At the DD-r²SCAN level, the Ta_Hf defect in hafnium(IV) oxide (space group Pca2_1, no. 29) (M_tot = 2 μ_B at q = -1, M_tot = 1 μ_B at q = -2) (remark: one charge is never the lowest (negative U); from an extrapolated curve; such values missed their lab check) shows a Franck–Condon shift d_FC in charge state -2, from the geometry of charge state -1 of 1.47 eV and a HR factor, q = -2, starting at the q = -1 geometry of 55. According to HSE06, N on Si's site in β-Si3N4 (space group P63/m) (net spin 1 μB at charge -4 and 0 μB at charge -5) (remark: one charge is never the lowest (negative U); the same atoms are lower as another defect; an unsure charge correction; such values missed their lab check) has a Franck–Condon shift d_FC in charge state -4, from the geometry of charge state -5 of 1.49 eV, a HR factor, q = -4, starting at the q = -5 geometry of 35, an effective mode energy in charge state -4, one-dimensional -4/-5 configuration coordinate of 39 meV, a Franck–Condon shift d_FC in charge state -5, from the geometry of charge state -4 of 1.35 eV, a HR factor, q = -5, starting at the q = -4 geometry of 28 and an effective mode energy in charge state -5, one-dimensional -4/-5 configuration coordinate of 44 meV. According to HSE06, interstitial O in α-quartz SiO2 (space group P3221) (net spin 1 μB at charge -1 and 0 μB at charge -2, in a metastable form at charge -1) (remark: such values missed their lab check) has a Franck–Condon shift d_FC in charge state -1, from the geometry of charge state -2 of 1.93 eV, a HR factor, q = -1, starting at the q = -2 geometry of 62, an effective mode energy in charge state -1, one-dimensional -1/-2 configuration coordinate of 27 meV, a Franck–Condon shift d_FC in charge state -2, from the geometry of charge state -1 of 2.22 eV, a HR factor, q = -2, starting at the q = -1 geometry of 67 and an effective mode energy in charge state -2, one-dimensional -1/-2 configuration coordinate of 30 meV. At the DD-r²SCAN level, the W_In defect in indium gallium zinc oxide (space group P2/m, no. 10) (cation-ordered model, 6-fold O-coordinated In site, mean neighbour distance 2.19 Å, spin moment 0 μB at charge +3 and 1 μB at charge +2) (remark: such values missed their lab check) shows a Franck–Condon shift d_FC in charge state +3, from the geometry of charge state +2 of 1.17 eV, a HR factor, q = +3, starting at the q = +2 geometry of 55, an effective mode energy in charge state +3, one-dimensional +3/+2 configuration coordinate of 18 meV, a Franck–Condon shift d_FC in charge state +2, from the geometry of charge state +3 of 1.26 eV, a HR factor, q = +2, starting at the q = +3 geometry of 65 and an effective mode energy in charge state +2, one-dimensional +3/+2 configuration coordinate of 16 meV.